When a bismuth substitutional on silicon (Bi_Si) (site 1 of 2) in tetragonal GeSi5N8 (space group I-4) (1-in-10 replacement) is calculated with DFT (PBEsol), the length of lattice vector a is 6.593 Å, the cell length c is 6.746 Å, the mean dopant–neighbour distance over the 4 closest atoms is 2.189 Å and the relative variation of the volume per atom is 6.011 %.

When a neutral Si-on-Ge antisite (site 4 of 4) in SnSiGe2 (space group P1) (32-atom cell, from the pure elements) is calculated with DFT (PBEsol) (remark: doubtful: it includes the strain energy of another functional's geometry), the E_f is 0.14 eV.

When monoclinic SnPbSi2Ge4 (space group Cm) is calculated with r2SCAN meta-GGA, the mean atomic volume is 25.3 A^3/atom.

We ran DFT (PBEsol) on orthorhombic yttrium aluminum oxide (Y3AlO6) (space group Cmc21) and found that its mean atomic volume is 12.8 A^3/atom.

We ran DFT (PBE) on the (11-20) surface of K5Cl4Br (space group R-3m) (6.8 Å film) and found that its E_surf is 0.25 J m-2.

We ran HSE06 hybrid DFT on HfZr3O8 (space group C222) and found that its calculated bandgap is 5.69 eV.

When the (10-10) face of trigonal Ni2In3 intermetallic (space group P-3m1) (d_slab = 7.5 Å) is calculated with DFT (PBE), the workfunction is 4.30 eV.

When BaCd (space group Pm-3m) is calculated with LAK, the density of electronic states g(E) within roughly 0.4 eV on either side of the Fermi level is 0.867 states/eV per atom.

When the (010) surface of WP2 (space group Cmc21) (5.6 Å film) is calculated with revPBE (remark: doubtful: it includes the strain energy of another functional's geometry), the E_surf is 1.19 J m-2.

We ran DFT (PBE) on a neutral C vacancy (next to 3 Nb and 3 Ta) in HfTa2Nb2C5 (space group Cm) (30-atom cell) (remark: doubtful: the average over energy may be far from the value at the Fermi level itself, and can even change the other way) and found that its density of electronic states g(E) within roughly 0.4 eV on either side of the Fermi level is 0.298 states/eV per atom.

When a mercury substitutional on thallium (Hg_Tl) in cubic BaMg2Tl intermetallic (space group Fm-3m) (1-in-8 replacement) is calculated with r2SCAN+D4 (remark: doubtful: it includes the strain energy of another functional's geometry), the ΔE_sub is -0.15 eV.

We ran HSE06@PBE on Rb2Se3 (space group Cmc21) and found that its calculated lowest direct band-gap energy E_dir is 1.462 eV.

When monoclinic aluminum indium gallium nitride (AlIn2Ga3N6) (space group C2/m) is calculated with DFT (PBE) (remark: doubtful), the effective mass of electrons is 0.25 m₀.

We ran PBE+D3(BJ) on monoclinic GeSiP2 (space group Cm) and found that its calculated bandgap is 0.34 eV.

We ran DFT (PBE) on tetragonal HfNbCN (space group P4/mmm) and found that its mean atomic volume is 11.5 A^3/atom.

We ran SevenNet-0 (machine-learned potential) on orthorhombic Pt2GeSi (space group Pmn21) and found that its Voigt–Reuss–Hill shear modulus is 17.87 GPa and its E_Hill is 51.37 GPa.

We ran DFT (PBE) on the (11-20) face of trigonal Ta6C2N (space group P312) (d_slab = 8.1 Å) (remark: doubtful: the cell's symmetry or starting geometry may have kept it from a lower structure) and found that its E_surf is 3.47 J m-2.

We ran DFT (PBE) on a phosphorus substitutional on sulfur (P_S) in a sheet of molybdenum disulphide (MoS2) (12.5% P doping) and found that its workfunction is 5.98 eV.

When orthorhombic Ni2SiGe (space group Pmc21) is calculated with MACE-MPA-0 (machine-learned potential) (remark: without LO-TO splitting), the highest optical phonon frequency at Γ is 342 cm^-1.

We ran DFT (PBEsol) on the (11-20) face of trigonal SnGe2SeTe2 (space group P3m1) (d_slab = 6.3 Å) and found that its E_vac − E_VBM is 5.00 eV.

When the (100) face of tetragonal Pt2CuAl6 intermetallic (space group I4/mmm) (d_slab = 8.3 Å) is calculated with r2SCAN meta-GGA, the E_surf is 1.49 J m-2.

When Sb substituting for Se (site 1 of 6) in PdTaNbSe6 (space group Cm) (1 in 30) is calculated with rev-vdW-DF2, the density of electronic states g(E) within roughly 0.4 eV on either side of the Fermi level is 0.275 states/eV per atom.

When the (100) face of orthorhombic Hg5STe4 (space group Imm2) (d_slab = 4.5 Å) is calculated with PBE+D3 (remark: doubtful: it includes the strain energy of another functional's geometry), the E_surf is 0.30 J m-2.

When a sheet of La2PI2 (space group P-3m1) (1 layer) is calculated with optB88-vdW, the workfunction is 4.55 eV.

We ran DFT (PBEsol) on a neutral silver monovacancy (V_Ag) in cubic ScAg2Al intermetallic (space group Fm-3m) (cell size N_atoms = 32) and found that its density of electronic states g(E) within roughly 0.4 eV on either side of the Fermi level is 0.432 states/eV per atom.

We ran DFT (PBEsol) on the (100) face of orthorhombic palladium nickel germanide (PdNiGe2) (space group Pmn21) (d_slab = 3.5 Å) and found that its E_surf is 1.31 J m-2.

We ran DFT (PBEsol) on the (010) face of orthorhombic SnSi2Ge3 (space group Imm2) (slab thickness 12.1 Å, H-passivated) and found that its calculated lowest direct band-gap energy E_dir is 0.546 eV.

When a (001) film of SrS (about 9 Å thick, with Ca for the outermost Sr) is calculated with DFT-LDA, the average nearest-neighbor distance ⟨d_NN⟩ is 2.826 Å, the thickness d from the bottommost to the topmost atom is 5.789 Å and the distance from a substituted site to the nearest host atom in the film is 2.758 Å.

We ran optB88-vdW on NiCu (space group Pm-3m) (remark: doubtful: it includes the strain energy of another functional's geometry) and found that its ΔH_f is 0.08 eV atom⁻¹.

When the (11-20) face of rhombohedral bismuth (d_slab = 6.9 Å) is calculated with DFT (PBE), the average nearest-neighbor distance ⟨d_NN⟩ is 2.953 Å, the slab thickness between the outermost nuclei is 4.300 Å and the shortest interatomic distance is 2.857 Å.

When the (010) face of orthorhombic titanium ruthenium oxide (TiRuO4) (space group Cmmm) (d_slab = 6.7 Å) is calculated with SevenNet-0 (machine-learned potential), the E_surf is 0.49 J m-2.

We ran DFT (PBEsol) on YTlBr4 (space group Cmmm) and found that its mean atomic volume is 37.6 A^3/atom.